First-principles data

According to r2SCAN, Ga diffusion in Cu (bulk) (remark: this method missed its lab check) has an activation energy for migration of the Ga–vacancy pair on Cu sites of 0.83 eV.